Crystal  Symmetry  System  Theory  Peak thermoelectric power factor per relaxation time at room temperature [×10¹⁰ W/(m K² s)]  Peak thermoelectric power factor per relaxation time at 600 K [×10¹⁰ W/(m K² s)]  Peak thermoelectric power factor per relaxation time at 900 K [×10¹⁰ W/(m K² s)]
CsKNa2Li12Si4O16  I4/m, no. 87  conduction electrons  r2SCAN with spin–orbit coupling  3.1  8.4  15